| Crystal | System | Functional | Remark | Result |
|---|---|---|---|---|
| N_O point defect close to the interface of amorphous HfO2 on amorphous InGaZn4O7 | at a depth of 4.0 Å in amorphous InGaZn4O7 from interface 2, with 1 Ga and 2 Zn nearest neighbors | r2SCAN | one site in one model; shallow levels aren't counted; includes a wider rearrangement of the stack; a more oxidized form may be more stable | stable defect charge at E_F − E_V = 0, with E_V that of a-InGaZn4O7 5 e; q at E_F = E_CBM of amorphous InGaZn4O7 -1 e |
| oxygen-vacancy–nitrogen complex near the interface of an amorphous Al2O3 film on amorphous InGaZn4O7 | z = 6.4 Å into amorphous InGaZn4O7, with z = 0 at interface 1 | HISS | one site in one model; shallow levels aren't counted; the passivant doesn't stay bonded at the defect; a nearby site is lower; a lower state of another sort isn't counted; includes a wider rearrangement of the stack; a more oxidized form may be more stable | stable defect charge at E_F − E_V = 0, with E_V that of a-InGaZn4O7 5 e |